PBEsol run on Hg2Zn3S2Te3 [Cm] finished: lattice constant a = 7.321 Å, lattice constant b = 4.227 Å, lattice constant c = 17.58 Å